DFT results

Compound & Space group & System & Functional & Remark & Change of the net moment by a vacancy [μB] \\
\hline
Zn₂TaN₃ (zinc tantalum nitride) & Cmc2₁ & neutral vacancy on the N sublattice & r²SCAN & - & 1 \\
ScTaGe (scandium tantalum germanide) & P4/nmm & neutral vacancy on the Ta sublattice & r²SCAN & - & -2.28 \\
ordered Hg₀.₈Cd₀.₂Te₀.₂Se₀.₈ & I4̄m2 & neutral vacancy on the Te sublattice & r²SCAN+rVV10 & - & 0.00 \\
LaRuGa₂ intermetallic & Pnma & neutral vacancy on the Ga sublattice & r²SCAN & - & 0.00 \\
wurtzite-stannite Cu2CdGeS4 & Pmn21 & neutral S vacancy & r²SCAN & - & 0.00 \\
tetradymite-type Sb₂Te₂Se & - & neutral vacancy on the Se sublattice & r²SCAN+rVV10 & - & 0.00 \\
PbGeO₃ & R3̄ & neutral vacancy on the O sublattice & r²SCAN & - & 0.00 \\
chalcopyrite CuInS₂ & I4̄2d & neutral vacancy on the Cu sublattice & r²SCAN & - & 0.00 \\
AuBi₂ intermetallic & Pa3̄ & neutral vacancy on the Bi sublattice & r²SCAN & - & 0.00 \\
olivine-type NaSmGeO₄ & - & neutral vacancy on the O sublattice & HSE06 & 4f moments left out & 0.00 \\
Ba₇B₄S₁₃ & C2/c & neutral vacancy on the B sublattice & r²SCAN & - & 1 \\
Ba3PtZn2 & Pnma & neutral Pt vacancy & r²SCAN & - & 0.32 \\
AgBi₅Nb₄O₁₈ (silver bismuth niobium oxide) & Cm & neutral vacancy on the O sublattice & r²SCAN & - & 0.00 \\
Al₂Te₂Se & Cc & neutral vacancy on the Se sublattice & r²SCAN+rVV10 & - & 0.00 \\
K₂AuBi intermetallic & Cmcm & neutral vacancy on the Bi sublattice & r²SCAN+rVV10 & - & 0.85 \\
Nb3VSe6 & P6322 & neutral Se vacancy & r²SCAN+rVV10 & - & 0.03 \\
AgCdInS₃ (silver cadmium indium sulfide) & Pna2₁ & neutral vacancy on the In sublattice & r²SCAN & - & 1 \\
Y2InN & Cmcm & neutral N vacancy & r²SCAN & - & 0.43 \\
Ag₂CdSnTe₂Se₂ & C2 & neutral vacancy on the Te sublattice & r²SCAN+rVV10 & - & 0.00 \\
ScInTe₃ (scandium indium telluride) & Cmc2₁ & neutral vacancy on the Te sublattice & r²SCAN+rVV10 & - & 0.00 \\
Ti₇W₆O₃₀ (titanium tungsten oxide) & P3 & neutral vacancy on the O sublattice & r²SCAN & - & 2.15 \\
ZnMoN₂ (zinc molybdenum nitride) & P6₃mc & neutral vacancy on the N sublattice & r²SCAN & - & 1 \\
CuInSiS4 & I-4 & neutral S vacancy & HSE06 & - & 0.00 \\
PbGe₃S₄ & Pm & neutral vacancy on the S sublattice & r²SCAN & - & 0.00 \\
MgIrO4 & P2/c & neutral O vacancy & r²SCAN & - & 0.24 \\
ThUCu4Si4 & P4/mmm & neutral Cu vacancy & r²SCAN & - & 0.00 \\
pyrochlore Lu₂Ru₂O₇ & - & neutral vacancy on the O sublattice & r²SCAN & - & 1.12 \\
Cu₂CdSnTeSe₃ & Cm & neutral vacancy on the Se sublattice & r²SCAN+rVV10 & - & 0.00 \\
BaMg₂S₃ (barium magnesium sulfide) & Immm & neutral vacancy on the S sublattice & r²SCAN & - & 0.00 \\
La₃GaO₆ (lanthanum gallium oxide) & Cmc2₁ & neutral vacancy on the Ga sublattice & r²SCAN & - & 1 \\
Cu₂HgGeTe₃S & Cm & neutral vacancy on the Cu sublattice & r²SCAN+rVV10 & - & 0.00 \\
Ga₄ZrO₈ (gallium zirconium oxide) & C2/m & neutral vacancy on the O sublattice & HSE06 & - & 0.00 \\